Mg1 O1, (B_Mg + V_O) complex, charge +2, spin 1/2, about Cs symmetry, nucleus: O with 6 Mg at 2.08 to 2.13 Å, 3.67 Å from the atom with the most spin / r²SCAN on HSE06 geometries (remark: in a test radical the isotropic part was over 25% off the all-electron value) / isotropic ¹⁷O hyperfine coupling a -15.2 MHz / axial ¹⁷O hyperfine coupling b (A∥ = a + 2b) -2.93 MHz
the reactant complex of the gas-phase ligand exchange ScCl3 + SiF4 → ScCl2F + SiClF3, singlet / ωB97M-V//ωB97X-D3(BJ) (remark: not checked against measurements) / enthalpy at 298 K relative to the separated reactants -51.0 kJ/mol
solution-phase oxidation by HO2⁻ of the Si–Si linkage in SiH2(SiH3)–SiH3 (a cluster mimicking silicon, with water as solvent), explicit solvation by 4 extra waters, 1 molar etchant, oxidation in more than one elementary step / r²SCAN-D4/SMD//B3LYP-D4 (remark: this method missed its lab check) / Gibbs energy barrier at 25 °C (largest rise from the reactants or any minimum reached first) 35.1 kJ/mol / log10 of the Eyring rate per bond in s⁻¹ (25 °C, 1 mol/L of etchant) 6.6
single Pt adatom on monolayer h-BN under 3% of biaxial tension / transition-state theory on rev-vdW-DF2 with r²SCAN+rVV10's prefactor (remark: the same calculation in r2SCAN+rVV10 missed its lab check on barriers) / rate per path of hopping in the easiest direction (25 °C) 0.20 s⁻¹ / rate per path of hopping in the easiest direction (100 °C) 79 s⁻¹ / rate per path of hopping in the easiest direction (250 °C) 72000 s⁻¹ / rate per path of hopping in the easiest direction (400 °C) 3.1e+06 s⁻¹
zinc-blende SiGe, point defect Cu_Si, chemically ordered alloy, total spin moment of 0 μ_B in the -1 charge state and 1 μ_B in the -2 charge state / hybrid DFT (HSE06) (remark: the spin is unsure) / transition level above valence band (-1/-2) 0.70 eV / transition level below conduction band (-1/-2) 0.39 eV
alpha-Al2O3 (space group R-3c), vanadium (V, which isn't a vacancy) on Al's site, in its lowest form at each charge / DD-r²SCAN (remark: not checked against measurements) / transition level above valence band (+1/0) 3.31 eV / pressure coefficient of the transition level's height above the valence band (+1/0) 9 meV/GPa / pressure coefficient of the transition level's depth below the conduction band (+1/0) 41 meV/GPa
m-HfO2(010) between Mo(110) electrodes, Mo atom (bonded to 1 N at 2.08 Å and 9 Mo at 2.60 to 3.19 Å; bonded to the added N; in the electrode's outer plane) at N on O's site (1.4 Å outside the electrode's outer plane) in a stack / LAK ΔSCF on r²SCAN geometries (remark: atoms' shifts narrowly missed their lab check; one small model of the interface) / core-level Mo 3d binding-energy shift (relative to the same atom without the defect) -0.07 eV
gaseous In(CH3O)3 / ωB97X-D3(BJ) / dipole moment 0.01 D
Ge(100)-(2×1):H with one H per dimer atom, etch step (*Ge)2(*GeH)Ge• + Cl2(g) → (*Ge)2(*GeH)GeCl + Cl(g) (the dangling bond taking Cl from Cl2), 1.28 nm² surface cell / RPBE//r²SCAN+rVV10 (remark: r2SCAN+rVV10 missed its lab check on barriers; no saddle was found; other bonds change too; semilocal DFT tends to lower or remove radicals' barriers; the barrier from the intact adsorbed state is unknown) / overall barrier (largest rise from any state to a later one, desorption included) 1.37 eV
α-cristobalite SiO2(101) with 4.9 single silanols per nm², band of the rock of CH3 bonded to Si (mixed with the antisymmetric Si-C stretch of CH3 bonded to Si; the 3rd highest in wavenumber of 3 such; 2 modes per cell) at the reacting site before the step O-SiMe3* + ZrCl4 → O-ZrCl3* + SiMe3Cl (earlier: SiMe3(NMe2) binds at O-H and loses NMe2 as HNMe2), 1.6 nm² cell / r²SCAN+rVV10 (remark: such values missed their lab check in r2SCAN+rVV10; less sure, as it couples to atoms that were held) / harmonic wavenumber of the band's lowest mode 665 cm-1 / harmonic wavenumber of the band's highest mode 694 cm-1
amorphous oxide with a metal composition of In:Ga:Zn = 3:2:1, O atom (neighbours Ga at 1.82 Å (which has 4 O), Zn at 1.95 Å (4 O), In at 2.10 Å (6 O); 3.83 Å from the defect) at an O vacancy holding one H (charge -1; as H on metal; the missing O was bonded to 1 In and 2 Ga; nearest metals Ga at 1.8 Å, In at 2.4 Å, Ga at 2.8 Å, In at 3.4 Å and Ga at 3.5 Å) / LAK ΔSCF on r²SCAN geometries (remark: not checked against measurements; a learned potential made the glass; it may ionize in a larger cell; metals trap two of the electrons, and in HSE06 such forms are almost never as stable as charge +1; without the cell's charged background, about 0.2 eV higher per unit of positive charge) / core-level O 1s binding-energy shift (relative to its element's mean in the defect-free film) 0.08 eV
monoclinic ZrO2 (space group P21/c), (N_O + Sc_Zr) complex, charge +1, spin 1/2, on the O site with 3 Zr at a mean 2.09 Å, about C1 symmetry, nucleus: O with 2 Zr at 2.03 to 2.12 Å and 1 Sc at 2.12 Å, 2.65 Å from the atom with the most spin / hybrid DFT (HSE06) / net p spin on the atom (in its PAW sphere) 0.016 electrons
In-substituted wurtzite Zn0.67Mg0.33O (cation-site fraction 8.33%) with compensating cation vacancies (cation-site fraction 4.17%), zero external stress, single Zn26Mg16In4O48 SQS cell, concerted ferroelectric switching via layered hexagonal geometry / DFT (PBEsol) (remark: not checked against measurements) / switching barrier 11.3 meV per formula unit / energy of the reversed state relative to the start, with the dopants left in place 0.9 meV per formula unit / spontaneous polarization (half the charge switched along c) 63.1 μC/cm²
Si3Ge (P-4m2) doped with arsenic to 3.8×10²⁰ cm⁻³ (1.04% of the silicon sites), ordered alloy, charge-neutral dopants repeated periodically, Si_2Ge_2-coordinated site, cell at the pristine-host r2SCAN lattice, site symmetry mm2 (C2v), spin-orbit omitted / TASK on r²SCAN geometries (remark: not checked against measurements; another form is close in energy, and other methods may prefer it) / shift of the valence band edge on doping (aligned at the host's cores) -0.027 eV / spectral weight kept by the valence band edge 99 % / share of the valence band edge on As 0.7 % / shift of the conduction band edge on doping (aligned at the host's cores) -0.043 eV / spectral weight kept by the conduction band edge 99 % / share of the conduction band edge on As 1.2 %
NH2 adsorbed on Si/Ti-terminated Ti5Si3(0001), surface cell area 1.44 nm² / optB88-vdW//rev-vdW-DF2 (remark: not checked against measurements; the surface itself rearranges; the program warned about an electronic state) / mean formation energy per adsorbate (12.5 per nm², against NH3(g) and H2(g)) -0.44 eV
gaseous Mo(CO)(PMe3), name: carbonyl(trimethylphosphine)molybdenum / G0W0@ωB97X-D3(BJ)//ωB97X-D3(BJ) (remark: not checked against measurements) / binding energy of occupied level 13 (counted from the highest, with levels of like energy grouped) 15.0 eV / binding energy of occupied level 14 (counted from the highest, with levels of like energy grouped) 15.4 eV / binding energy of occupied level 15 (counted from the highest, with levels of like energy grouped) 16.2 eV / binding energy of occupied level 16 (counted from the highest, with levels of like energy grouped) 17.9 eV / binding energy of occupied level 17 (counted from the highest, with levels of like energy grouped) 22.5 eV / binding energy of occupied level 18 (counted from the highest, with levels of like energy grouped) 24.4 eV
Cl-covered Pd(100) at a coverage of 9.9 Cl atoms/nm², starting from the clean surface, removal of one surface atom as Pd(g), 1.21 nm² surface cell / RPBE//r²SCAN+rVV10 (remark: not checked against measurements; an upper bound; its electronic state is in doubt; r2SCAN+rVV10's magnetism here may be an artefact) / removal energy (at the easiest site found, with any ligands taken from the surface) 3.03 eV
hexagonal Al1 N1 Ti2 (space group P63/mmc), point defect Be_Ti / PBEsol on r²SCAN geometries (remark: not checked against measurements) / solution energy (against bulk Be and bulk Ti) 2.69 eV
PtF3(a) → PtF2(a) + F(a) on the Pt(111) facet / optB88-vdW//rev-vdW-DF2 (remark: this method puts whole depositions too far uphill) / reaction energy (each species adsorbed separately) 0.32 eV
cubic Y2O3 (space group Ia-3), point defect Cu_Y, charge +1, spin 1/2, on the Y site with 6 O at a mean 2.28 Å, about C1 symmetry, nucleus: Y with 6 O at 2.20 to 2.29 Å, 2.27 Å from the atom with the most spin / PBEsol on HSE06 geometries / net spin on the atom (in its Voronoi cell) -0.010 electrons
Se1 Zn1 / DFT (PBEsol) / on-site force constant of Se (in any direction) 8.8 eV/Å²
As1 Ga1, (Te_As + V_Ga) complex, charge 0, spin 1, about C3v symmetry, nucleus: Ga with 4 As at 2.45 to 2.46 Å, 4.85 Å from the atom with the most spin, mean of 3 alike / DD-PBE0 on HSE06 geometries (remark: the ground state is unsure; probably depends on the cell's size; the isotropic part lacks core polarization) / isotropic ⁶⁹Ga hyperfine coupling a -6.26 MHz / axial ⁶⁹Ga hyperfine coupling b (A∥ = a + 2b) 0.20 MHz
4-layer GaSe stack with AbbA BaaB AbbA BaaB stacking, sites labeled bottom to top, uppercase for anions and lowercase for cations / optB86b-vdW (remark: not checked against measurements) / lattice constant (fixed at the lone layer's) 3.773 Å / electrostatic potential step (vacuum above minus below) 0.0 mV / out-of-plane 2D polarization (positive upward) 0.000 pC/m
a-InGaO (In:Ga = 2:1), O atom (bonded to 2 In and 1 Ga; 3.08 Å from the defect) at an O vacancy (charge +2; the missing O was bonded to 2 In and 1 Ga; nearest metals In at 2.0 Å, In at 2.1 Å, Ga at 2.4 Å, In at 2.9 Å and Ga at 3.4 Å) / HSE06 on r²SCAN geometries (remark: such values missed their lab check; a learned potential made the glass; includes a lasting rearrangement of the glass) / quadrupole coupling C_Q of ¹⁷O 6.19 MHz
amorphous Ta2O5 with 4.7 OH per nm², Cl atom (in ClH2Si; bonded to Si; accepting an H bond from O) of reacted SiH2Cl2 (split into ClH2Si (on O) and Cl (on Ta)), coverage 0.79 per nm² / r²SCAN+rVV10 (remark: one small patch, and a learned potential made the glass; the surface is metastable, as it has a lower form; other products may be lower) / bond length Cl-Si 2.08 Å / hydrogen-bond length from H to its acceptor (accepted from O) 2.40 Å / height above the adsorbate-free surface's top heavy atom 1.1 Å
O1 Zn1, (Cu_Zn + Li_i) complex, charge 0, Cs symmetry, local vibrational mode: the 3rd highest of 7 / HSE06 at r²SCAN's lattice (remark: its lab check passed, but had no case like this) / harmonic wavenumber 637 cm-1
amorphous In-Zn oxide (In:Zn = 2:1), O atom (bonded to 3 In and 1 Zn; 3.38 Å from the defect) at interstitial H (charge +1; as a hydroxyl; nearest metals Zn at 2.5 Å, In at 2.6 Å, In at 2.7 Å, In at 3.1 Å and Zn at 3.1 Å) / DFT (r2SCAN) (remark: not checked against measurements; a learned potential made the glass; includes a lasting rearrangement of the glass; without the cell's charged background, about 0.2 eV higher per unit of positive charge; with the core hole its sign may differ) / initial-state O 1s binding-energy shift (relative to its element's mean in the defect-free film) -0.15 eV / initial-state O 1s binding-energy shift (relative to the same atom without the defect) 0.05 eV
cubic Al (space group Fm-3m), He–vacancy complex, helium with 12 Al in its first coordination shell / DFT (r2SCAN) / shortest He-Al distance 2.83 Å / distance of He from the nearest ideal Al site (a vacated one) 0.00 Å
Hf1 O4 Zr1 (space group Pc), (La_Zr + Ta_Hf) complex, polar orthorhombic phase, Hf and Zr in alternate (001) planes, charge -1, spin 1/2, about C1 symmetry, nucleus: O with 1 Ta at 2.05 Å, 1 Zr at 2.15 Å and 1 Hf at 2.17 Å, 2.05 Å from the atom with the most spin / hybrid DFT (HSE06) / net p spin on the atom (in its PAW sphere) 0.004 electrons
Si, (Au_Si + S_Si) complex, minimum-energy configuration at every charge state / DD-r²SCAN / lowest principal value of the elastic dipole (positive if it expands the crystal) (charge 0) -4.0 eV / middle principal value of the elastic dipole (positive if it expands the crystal) (charge 0) 4.2 eV / highest principal value of the elastic dipole (positive if it expands the crystal) (charge 0) 4.8 eV
rutile SnO2, point defect Mn_Sn, charge -1, spin 2, about C2h symmetry, nucleus: Mn with 6 O at 1.95 to 2.12 Å, part of the defect and with the most spin / hybrid DFT (HSE06) / net spin on the atom (in its Voronoi cell) 3.812 electrons / net s spin on the atom (in its PAW sphere) 0.019 electrons / net p spin on the atom (in its PAW sphere) 0.025 electrons / net d spin on the atom (in its PAW sphere) 3.747 electrons
a-InGaO (In:Ga = 1:5), Ga atom (bonded to 4 O; 3.86 Å from the defect) at an O vacancy holding one H (charge +1; as H on metal; the missing O was bonded to 3 Ga; nearest metals Ga at 1.5 Å, Ga at 1.9 Å, Ga at 3.4 Å, Ga at 3.6 Å and Ga at 3.6 Å) / HSE06 on r²SCAN geometries (remark: such values missed their lab check; a learned potential made the glass; includes a lasting rearrangement of the glass) / quadrupole coupling C_Q of ⁷¹Ga 23.4 MHz